Computed values

wurtzite gallium(III) nitride (P63mc), chlorine diffusing interstitially, path: the lowest for long-range travel within one plane, charge -1 | HSE (remark: not checked against measurements) | migration barrier: 1.20 eV
adsorbate-free Ir(111), N atom (bonded to 3 H, and to Ir of the surface) of intact adsorbed NH3, coverage 0.98 per nm² | r2SCAN ΔSCF on r2SCAN+rVV10 geometries (remark: not checked against measurements) | core-level N 1s binding-energy shift (relative to N bonded to 3 H in gaseous NH3, after adding the adsorbate-free surface's work function): 0.15 eV | initial-state part of the N 1s shift (relative to N bonded to 3 H in gaseous NH3, after adding the adsorbate-free surface's work function): 3.74 eV | final-state (screening) part of the N 1s shift (relative to N bonded to 3 H in gaseous NH3, after adding the adsorbate-free surface's work function): -3.59 eV
SiH2* dissociation into SiH* and H* on the Si-terminated C49-TiSi2(021) surface (a < c < b) | harmonic transition-state theory on optB88-vdW//rev-vdW-DF2 (remark: the same calculation in rev-vdW-DF2 missed its lab check on barriers) | log10 of the forward rate constant in s⁻¹ (200 °C): 10.8 | log10 of the forward rate constant in s⁻¹ (300 °C): 11.3 | log10 of the forward rate constant in s⁻¹ (400 °C): 11.6 | log10 of the backward rate constant in s⁻¹ (300 °C, per site at unit coverages): 7.2
β-Si3N4(0001) with Si-H and NH surface densities of 6.0 and 6.0 nm⁻², reaction Si-H* + SiMe3(NMe2) → Si-NMe2* + SiHMe3 (SiMe3(NMe2) = (dimethylamino)trimethylsilane), 1.50 nm² cell | r2SCAN+rVV10 | Bader charge of the reacting H atom at the transition state: -0.69 e | Bader charge of the reacting N atom at the transition state: -1.49 e
amorphous Ta36Si54N10, melt-quenched, atoms at rest | LDA + Kubo-Greenwood on PBEsol geometries (remark: the same calculation in r2SCAN missed its lab check on glasses; such Si-rich glasses come out far too low; a learned potential made the glass) | residual resistivity: 182 μΩ cm
bare Si(100)-p(2×2) buckled-dimer surface, etch step CF4(g) → CF3 (on 1 Si) + F (on 1 Si) (CF4 breaking its C-F bond), 1.18 nm² cell | transition-state theory on HSE06-D3(BJ)//r2SCAN+rVV10 (remark: not checked against measurements; a lower path may exist) | log10 of the rate of crossing the barrier in s⁻¹ (from the gas at 1 Torr, per free site, 25 °C): -20.0 | log10 of the rate of crossing the barrier in s⁻¹ (from the gas at 1 Torr, per free site, 250 °C): -10.1 | log10 of the rate of crossing the barrier in s⁻¹ (from the gas at 1 Torr, per free site, 600 °C): -4.6 | log10 of the rate constant of crossing the barrier in s⁻¹ (from the adsorbed state, 25 °C): -12.2 | log10 of the rate constant of crossing the barrier in s⁻¹ (from the adsorbed state, 250 °C): -1.7
amorphous indium gallium zinc oxide with an atomic ratio of In:Ga:Zn = 3:1:2, O atom (bonded to 2 In and 2 Ga at 1.88 to 2.58 Å), defect-free, quenched sample 7 | HSE06 on r2SCAN geometries (remark: such values missed their lab check; a learned potential made the glass) | quadrupole coupling C_Q of ¹⁷O: 3.77 MHz
WSi2 (C11b), (103)[010] symmetric tilt GB, Cl on Si site, one solute atom per 1.00 nm² | r²SCAN (remark: not checked against measurements) | Rice-Wang change in the work of separation per solute atom (negative if embrittling) (solute at its most stable site on either fracture surface): -4.62 eV | change in the work of separation per area (solute at its most stable site on either fracture surface): -0.74 J/m² | free-surface segregation energy from a substitutional site in bulk WSi2 (negative if bound) (solute at its most stable site on either fracture surface): -6.26 eV
Ti-adsorbed RhAl(110) surface in the CsCl structure, 1 Ti atom per cell, 100 Å² surface cell | LAK + Boltzmann transport (remark: the same calculation in r2SCAN missed its lab check on pure metals; a wider cell would probably scatter more) | diffuseness 1 - p of electron scattering (share of drift momentum lost, 0 if specular): 0.353 | added resistivity times thickness per surface of a thick film (averaged over current directions): 10.35 μΩ cm nm | added resistivity times thickness per surface of a thick film (current along [001]): 14.04 μΩ cm nm | added resistivity times thickness per surface of a thick film (current along [1-10]): 6.62 μΩ cm nm | diffuse-scattering cross-section per defect: 25.5 Å² | rise in resistivity times thickness over the clean surface's, scaled to one defect per nm²: 7.46 μΩ cm nm
rutile-type TiO2 with 2 Y on the Ti sublattice and 2 F on the O sublattice per 8-formula-unit cell, lowest arrangement found, stress-free, space group P1 | r2SCAN+rVV10 (remark: not checked against measurements; the rutile cell is partly reconstructed) | share of O in the valence band edge: 0.95 | share of Ti in the conduction band edge: 0.94 | share of O in the conduction band edge: 0.05
CHClBr2 → CHBr2 + Cl (gas phase) | B2GP-PLYP-D3(BJ)//ωB97X-D3(BJ) (remark: not checked against measurements) | bond dissociation energy at 0 K: 3.11 eV
Cu_6 on unpassivated Ge(100) p(2×2) (buckled-dimer reconstruction), lowest form found, unreacted with the surface | rev-vdW-DF2 (remark: the same calculation in r2SCAN+rVV10 missed its lab check; an atom lies within the surface) | energy per atom relative to the bulk metal: 0.59 eV | binding energy per atom against free atoms (positive if bound): 3.01 eV | energy to split into adsorbed clusters of 4 and 2 atoms: 0.35 eV | energy to split into adsorbed clusters of 3 and 3 atoms: 0.07 eV
amorphous indium gallium zinc oxide with an atomic ratio of In:Ga:Zn = 2:1:1, Ga atom (bonded to 5 O; 3.15 Å from the defect) at an O vacancy holding two H (charge +2; as one H on metal and a hydroxyl; the missing O was bonded to 3 In; nearest metals In at 1.9 Å, In at 2.1 Å, In at 2.3 Å, In at 3.1 Å and Ga at 3.3 Å) | LAK on r2SCAN geometries (remark: such values missed their lab check; a learned potential made the glass) | quadrupole coupling C_Q of ⁷¹Ga: 17.3 MHz
H–O bond cleavage in adsorbed OH on Mo(111), leaving H* and O* | rev-vdW-DF2 | O-H distance in the transition state (breaking bond): 1.35 Å | magnitude of the transition state's imaginary frequency (rigid slab): 1430 cm-1 | net Bader charge on the adsorbate in the transition state: -1.02 e | zero-point correction to the forward barrier: -0.19 eV
clean ruthenium (0001) surface, tetrakis(dimethylamido)hafnium adsorbed on a full inhibitor layer of C6H6 (bound by C6H6 → C6H6*; 2.5 per nm²), less one molecule per cell,, 1.57 nm² cell, gas at 10 Pa | transition-state theory on r2SCAN+rVV10 (remark: not checked against measurements; the inhibitors move aside, over an unknown barrier; with estimated vibrations) | log10 of the equilibrium fractional coverage by the intact molecule, ignoring reactions (250 °C): -8.2
interstitial O at the coincidence interface of NiAl(110) with Ta-terminated WC-type TaN(0001), one solute atom per 1.51 nm², matched at 13:20 surface cells, rotated by 16.1°, TaN strained by 1.5% and -0.6% | GGA-PBEsol (remark: the same calculation in r2SCAN missed its lab check; an idealized interface, with no sites tried inside the TaN; the conductor would break within itself first) | Rice-Wang change in the work of separation per solute atom (negative if embrittling) (solute on the NiAl fracture surface): -0.03 eV
bare amorphous InGaZnO4, C atom (bonded to 3 H and N; one of 6 alike) of intact adsorbed In(NMe2)3, coverage 0.86 per nm² | r2SCAN+rVV10 (remark: one small patch, and a learned potential made the glass) | shortest bond length C-H: 1.09 Å | longest bond length C-H: 1.10 Å | bond length C-N: 1.47 Å | height above the adsorbate-free surface's top heavy atom: 0.9 Å
substrate-free HfO2 film 6 cation layers thick, cut parallel to the (110) plane of the tetragonal P42/nmc crystal, indexed on a 3.6 × 3.6 × 5.2 Å cell, with 2 NH3 taken up on each face per 26 Å² cell | r2SCAN+rVV10 (remark: not checked against measurements) | energy of the crystal that it was cut from relative to the bulk monoclinic (P21/c) phase: 127.8 meV per cation
gaseous Bi(OH), name: hydroxobismuth | ωB97M-V without VV10//ωB97X-D3(BJ) | dipole moment: 2.06 D
cyclic fragment cyclo[CH(SiI3)CHCHCHCH] on Ru/Si-terminated RuSi(110) with CsCl-type structure | optB88-vdW//rev-vdW-DF2 (remark: the same calculation in rev-vdW-DF2 missed its lab check) | adsorption energy (negative if bound): -1.55 eV | formation energy (against HI(g), SiH4(g), CH4(g) and H2(g)): 2.16 eV
the gas-phase silylation ZrCl4 + Si2H6 → Zr(SiH3)Cl3 + SiH3Cl | transition-state theory with Eckart tunneling on r2SCAN-D4//ωB97X-D3(BJ) (remark: not checked against measurements) | log10 of the rate constant in cm³ molecule⁻¹ s⁻¹ (100 °C, high-pressure limit): -35.3 | log10 of the rate constant in cm³ molecule⁻¹ s⁻¹ (200 °C, high-pressure limit): -30.9 | log10 of the rate constant in cm³ molecule⁻¹ s⁻¹ (300 °C, high-pressure limit): -27.9 | log10 of the rate constant in cm³ molecule⁻¹ s⁻¹ (400 °C, high-pressure limit): -25.8
hydroxyl-covered (0001) face of alpha-Al2O3 with 15.3 bridged OH groups/nm², band of the bend of OH bonded to two Al (the 2nd highest in wavenumber of 3 such; 2 modes per cell) at the reacting site before the step O-H* + SiMe2(NMe2)2 → O-SiMe2(NMe2)* + HNMe2, 1.4 nm² cell | GGA-PBEsol (remark: not checked against measurements; less sure, as it couples to atoms that were held; rough, from few k-points) | infrared intensity (per cell, summed over both in-plane directions): 320 km/mol
SiMe3Cl adsorbed on amorphous SiO2 with 2.1 OSiMe3 and 2.1 OH per nm², coverage 0.69 per nm², intact | rev-vdW-DF2//r2SCAN+rVV10 (remark: not checked against measurements; one small patch, and a learned potential made the glass) | adsorption energy (negative if bound): -0.46 eV
P42/nmc-phase ZrO2 with 3.12% Ca cation substitution, charge-compensated by vacancies on 1.56% of O sites, plus uncompensated vacancies on another 3.12% of O sites, stress-free, one quasi-random Zr31CaO61 cell | r2SCAN+rVV10 (remark: not checked against measurements) | shortest edge of the pseudocubic cell: 5.085 Å | middle edge of the pseudocubic cell: 5.087 Å | longest edge of the pseudocubic cell: 5.181 Å